Calculated properties

## AgAuZn2 (space group Fm-3m)
Eliashberg theory (on r²SCAN's linear response, with PBEsol's spin-orbit correction) results
electron–phonon coupling constant times mean square phonon energy: 56.4 meV²
logarithmic average phonon frequency ω_log in r2SCAN, including any spin-orbit correction: 7.7 meV